Task: estimate the r2SCAN+U result for Fr3VCl6·4H2O in Immm.
Answer: ⟨V$_{Bader}$⟩(Fr) 43.4 Å^3, ⟨V$_{Bader}$⟩(V) 8.4 Å^3, ⟨V$_{Bader}$⟩(O) 17.2 Å^3, ⟨V$_{Bader}$⟩(H) 1.9 Å^3 and ⟨V$_{Bader}$⟩(Cl) 35.6 Å^3

Q: What does r2SCAN shifted to the HSE06 gap give for CaMnSe2 in P-3m1?
A: The long-wavelength refractive index is 2.49, the electronic part of the relative permittivity (ε$_{el}$) is 6.18, the refractive index at a wavelength of 589 nm is 2.65, the birefringence in the long-wavelength limit is 0.021, the birefringence at 589 nm is 0.020 and the Abbe no. is 11.

Q: What does r2SCAN+rVV10 give for C$_{10}$H$_{9}$BrO$_{3}$ in P2$_{1}$?
A: The m$_{e}$* is 2.00 m_0.

Q: What does r²SCAN give for La$_{4}$Ge$_{3}$Si in Pmm2?
A: The ⟨q$_{Bader}$⟩(La) is 1.23 e, the ⟨q$_{Bader}$⟩(Ge) is -1.25 e and the ⟨q$_{Bader}$⟩(Si) is -1.20 e.

Q: What does r²SCAN give for AgAu$_{5}$Zn$_{6}$ in Cmmm?
A: The spectral width of the indefinite-permittivity range is 0.00 eV and the mean interband ε″ (800–2500 nm) is 15.

Task: estimate the r2SCAN+rVV10 result for Na$_{2}$ScPuSe$_{4}$ in P2/m.
Answer: μ_Pu 4.77 μB

Q: What does r²SCAN give for UTeO$_{6}$ in P2$_{1}$/c?
A: The shear elastic modulus is 59.6 GPa, the Young's modulus is 123 GPa, the Poisson coefficient is 0.04, the ρ is 6.52 g/cc, the bulk modulus (K) is 42.3 GPa and the universal anisotropic index is 2.4.

Task: estimate the r²SCAN result for La$_{6}$Pt$_{3}$Te in P2$_{1}$/m.
Answer: theoretical fundamental gap including spin–orbit effects 0.00 eV